Computed values

| Formula | Case | Functional | Remark | Excess stress per face along the cell's 7.36 Å edge (positive if tensile) [N/m] | Excess stress per face perpendicular to the cell's 7.36 Å edge (positive if tensile) [N/m] | Magnitude of the shear excess stress per face along the cell's 7.36 Å edge [N/m] |
|---|---|---|---|---|---|---|
| slab model of the orthorhombic Pca21 Hf0.5Zr0.5O2 (111) surface (free-standing, 5 cation layers) | polar axis c, Hf and Zr in alternate planes, at +3% biaxial strain, with 1 × (OH⁻ added on the positive face and H⁺ added on the negative face) per 48 Å² cell | r2SCAN+rVV10 | not checked against measurements; includes the effect of the field from its faces' net charge | 3.67 | 2.36 | 0.48 |